Computed values

Within RPA, on RPBE's structures, a (111) slab of CoLuC₂ (No. 38) is found to have a CO adsorption energy (RPA) of -1.96 eV.

A (001) slab of delta′-dititanium nitride (No. 141) was studied in RPA, on RPBE's structures, where its CO adsorption energy (RPA) equals -2.72 eV.

A (100) slab of SnPd₂As (No. 14) (sites: 2) was studied in RPA, on RPBE's structures, where its CO adsorption energy (RPA) equals -0.27 eV.

Within RPA, on RPBE's structures, a (001) slab of Zr₄N₅ (No. 12) is found to have a CO adsorption energy (RPA) of -0.49 eV.